Calculated properties

| Compound | Symmetry | Case | Functional | Remark | Result | experimental value |
|---|---|---|---|---|---|---|
| Ba2AsTaO6 | Pmm2 | - | SCAN | doubtful: it includes the strain energy of another functional's geometry | formation energy per atom -2.77 eV per atom | - |
| Ag3Ni3Sn2 | R3m | - | PW91 | - | average volume per atom 16.5 Å³ per atom | - |
| hcp Cu | - | +1% isotropic strain within the (0001) plane | PBEsol | - | calculated Eg 0.00 eV | unstrained Cu (phase not stated): band gap 0 eV (a metal, no gap) |
| Au3Cd2 | C2/m | under uniaxial strain of -0.5% in the [010] direction | PBEsol | - | mean density of states in a window of roughly ±0.2 eV centred on EF 0.269 states/eV per atom; strain energy 0.056 meV atom⁻¹; tension-positive uniaxial stress -0.041 GPa | - |
| TlNaI2 | P4/mmm | in the TlInI2 lattice | RPBE | without LO-TO splitting | highest-frequency Γ mode without LO–TO splitting 88 cm⁻¹ | - |
| Ta2TiVC4 | P2/m | - | r2SCAN | - | mean density of states in a window of roughly ±0.2 eV centred on EF 0.384 states/eV per atom | - |
| ScInN2 | P4/mmm | under uniaxial strain of +2% in the [001] direction | PBEsol | without LO-TO splitting | highest-frequency Γ mode without LO–TO splitting 473 cm⁻¹ | - |
| wurtzite BeTe | - | under uniaxial strain of +0.75% in the [11-20] direction | SCAN | - | calculated Eg 2.37 eV | unstrained BeTe (zinc blende, F-43m): band gap 2.8 eV (300 K, indirect, optical reflection) |